First-principles data

HISS predicts that intermetallic AgCu5 (P4/mmm) (at 5 GPa) has a computed bandgap energy of 0.00 eV. PBEsol+D3(BJ)-ATM gives CdSnF6 (Fm-3m) (on the lattice of CaSnF6) a computed bandgap energy of 3.69 eV. r2SCAN+SOC gives Pb4CdSTe4 (R-3m) a computed bandgap energy of 0.27 eV. LDA (VWN) predicts that HfWS2Te2 (P3m1) has a computed bandgap energy of 0.00 eV.